DFT results

| compound | symmetry | case | functional | remark | work function [eV] | measured |
|---|---|---|---|---|---|---|
| Hf<sub>4</sub>NiGe<sub>4</sub> | C2/m, No. 12 | (110) slab, 13.8 Å thick film | BEEF-vdW | - | 4.64 | - |
| TaCoNi<sub>2</sub> | - | slab cut parallel to the (100) plane, thickness of about 7 Å, with substitution of the outermost Co by Mn | r2SCAN | - | 4.49 | - |
| CuSn2 | - | (001) film, about 12 Å thick, with In for the outermost Sn | r2SCAN | - | 4.32 | - |
| La2IrRhB2N2 | P-4m2 | (001) surface, 7.5 Å film | rev-vdW-DF2 | - | 2.43 | - |
| Pt<sub>3</sub>Ag<sub>2</sub> | P-3m1, No. 164 | (10-11) slab, 9.4 Å thick film | PBEsol | - | 5.11 | - |
| Y<sub>2</sub>CoZn | P4/mmm, No. 123 | (110) slab, 7.2 Å thick film | PBEsol | - | 3.39 | - |
| Rh<sub>3</sub>CoGa<sub>4</sub> | P4/mmm, No. 123 | (110) slab, 8.4 Å thick film | PBEsol | - | 4.98 | - |
| Ba<sub>6</sub>Au<sub>2</sub>Al | Fmmm, No. 69 | (100) slab, 11.4 Å thick film | r2SCAN | - | 2.44 | - |
| Te<sub>2</sub>Se | R3m, No. 160 | freestanding sheet, 4 monolayers | HSE06+D3(BJ) | doubtful | 6.03 | - |
| Ir3Zn2Ga | Cmmm | (010) surface, 12.7 Å film | OFR2 | - | 4.97 | - |
| Ba<sub>7</sub>Sr<sub>4</sub>Ca | P-3m1, No. 164 | (10-10) slab, 5.8 Å thick film | BEEF-vdW | - | 2.51 | - |
| MgPt2In | I4/mmm | (100) surface, 10.4 Å film | r2SCAN | - | 4.17 | - |
| Hf<sub>3</sub>Rh<sub>2</sub>NiGa<sub>3</sub> | P-62m, No. 189 | (10-10) slab, 18.4 Å thick film | r2SCAN | - | 4.04 | - |
| Hf<sub>3</sub>Mn<sub>2</sub>Pd | P4/mmm, No. 123 | (110) slab, 6.7 Å thick film | r²SCAN+rVV10 | - | 4.21 | - |
| TiMoSe<sub>4</sub> | Cm, No. 8 | freestanding sheet, 1-layer | LDA | - | 5.69 | - |
| AlB2-type ZrB<sub>2</sub> | P6/mmm, No. 191 | (10-11) slab, 8.6 Å thick film | r²SCAN+SOC | - | 4.17 | ZrB2 (P6/mmm): work function 3.67 eV (extrapolated to 0 K; increases linearly with temperature, thermionic emission) |